Calculated properties

antiperovskite Ti₃TlC
functional: r²SCAN
density ρ: 7.83 g/cc
energy above the lowest-energy combination of other phases: 15 meV/atom
cohesive energy (E_coh): 5.28 eV/atom
total density of states (TDOS) at E_F: 0.58 per eV per atom